Crystal & System & Method & Remark & Result \\
\hline
4H-SiC (P63mc) with Al on 6.25% of the C sites (3.0×10²¹ cm⁻³) & periodic array of neutral dopants, site beside 4 Si (hexagonal), at the undoped r2SCAN lattice, site symmetry 3m, no spin-orbit coupling & HSE06 on r²SCAN geometries & not checked against measurements; another form is close in energy, and other methods may prefer it; the conduction band edge is ill-defined & shift on doping of the lowest level into which the conduction band edge splits (minority spin) -0.410 eV; spectral weight of the lowest level into which the conduction band edge splits (minority spin) 12 %; shift on doping of the second-lowest level into which the conduction band edge splits (minority spin) -0.012 eV; spectral weight of the second-lowest level into which the conduction band edge splits (minority spin) 48 %; shift on doping of the third-lowest level into which the conduction band edge splits (minority spin) 0.029 eV; spectral weight of the third-lowest level into which the conduction band edge splits (minority spin) 12 % \\
SiH(CH$_{3}$)$_{3}$ + HCl → SiHCl(CH$_{3}$)$_{2}$ + CH$_{4}$ (gas-phase protonolysis) & - & ωB97X-D3(BJ) & - & Si-Cl distance (new bond in the first product) 2.07 Å; Si-Cl Mayer bond order (new bond in the first product) 1.10; Hirshfeld charge on the Si in the first product 0.37 e; H-C distance (new bond in the second product) 1.10 Å; H-C Mayer bond order (new bond in the second product) 1.00 \\
clean Mo(110) & reaction Hf(NMe2)4 → C8H23HfN4* + H* (by C-H scission; Hf(NMe2)4 = tetrakis(dimethylamido)hafnium) at a full inhibitor layer of 3-hexyne (bound by hexyne → C6H9* + ½ H2; 3.3 per nm²), A = 1.54 nm², P = 10 Pa & transition-state theory on optB88-vdW//r²SCAN+rVV10 & not checked against measurements; with estimated vibrations & Arrhenius activation energy of the reaction from the adsorbed state (250 °C) 2.31 eV; log10 of the rate constant of the reaction from the adsorbed state in s⁻¹ (250 °C) -13.1; log10 of the reaction probability per collision (250 °C) -24.5 \\
Al,Nb-codoped polar orthorhombic HfO$_{2}$ (Pca2₁) with 12.5% Al and 12.5% Nb on the cation sites & no applied stress, one SQS realization with cell contents Hf$_{24}$Al$_{4}$Nb$_{4}$O$_{64}$ & PBEsol & not checked against measurements & mean optical permittivity 5.19 \\
multilayer WSe$_{2}$ with 8 layers in the AbA-BcB-CaC-AbA-BcB-CaC-AbA-BcB configuration & stacking written from the bottom layer up, anion sites capitalized & LDA & not checked against measurements & lattice constant (fixed at the lone layer's) 3.252 Å; electrostatic potential step (vacuum above minus below) -461.3 mV; out-of-plane 2D polarization (positive upward) -4.084 pC/m \\
the gas-phase dissociative electron attachment e⁻ + TaEtCl → TaCl + C2H5⁻ & - & CCSD(T)//ωB97X-D3(BJ) & not checked against measurements; a ground state's spin is unsure; spin-contaminated & thermochemical threshold energy at 0 K 3.36 eV \\
gaseous NbO2Cl & name: chlorodioxoniobium & CCSD(T)//ωB97X-D3(BJ) & not checked against measurements & vertical ionization energy 11.22 eV; adiabatic ionization energy 10.83 eV; vertical electron affinity 2.22 eV; adiabatic electron affinity 2.44 eV; anion vertical detachment energy 2.52 eV \\
H-precovered 4H-SiC(0001) surface with bilayer steps, bare only where the reaction needs open sites & reaction SiH2Cl* + H* → SiH2* + HCl(g) (elimination from an adsorbed fragment; the group's Cl leaves with the other site's H, and its Si atom bonds to that site) at an atom of a step's edge and a top atom bonded to it (C-SiH2Cl and Si-H), 2.62 nm² surface cell & r²SCAN+rVV10 & - & zero-point correction to the activation barrier (from the start of the path) -0.15 eV \\
isolated Cr⁰–Pd⁰ atom pair & lowest electronic state found, head-on collision, vs. center-of-mass energy & scalar-relativistic MP2 & not checked against measurements; less sure, as one determinant describes the pair poorly & distance of closest approach (at 1 eV) 1.832 Å; distance of closest approach (at 3 eV) 1.700 Å; distance of closest approach (at 10 eV) 1.482 Å \\
reaction RuH(CO)$_{2}$(g) → Ru(CO)$_{2}$(g) + H(g) & - & r²SCAN-D4//ωB97X-D3(BJ) & not checked against measurements & bond dissociation energy at 0 K 2.67 eV \\
amorphous In-Ga oxide (In:Ga = 1:1) & O atom (bonded to 2 In and 1 Ga at 1.85 to 2.19 Å), defect-free, quenched sample 2 & HSE06 on r²SCAN geometries & such values missed their lab check; a learned potential made the glass & quadrupole coupling C_Q of ¹⁷O -5.43 MHz \\
a-InGaZnO$_{4}$ (cooling rate 3 K/ps) & O atom (bonded to 1 In and 2 Ga; to 1 In, 2 Ga and 1 Zn without the defect; 2.63 Å from the defect) at interstitial H (charge -1; as H on metal; nearest metals Zn at 1.6 Å, In at 1.8 Å, In at 3.4 Å, In at 3.4 Å and Zn at 3.4 Å) & r²SCAN & such values missed their lab check; a learned potential made the glass; usually not the lowest form at this charge; includes a lasting rearrangement of the glass & quadrupole coupling C_Q of ¹⁷O 4.28 MHz; field-gradient asymmetry η 0.77 \\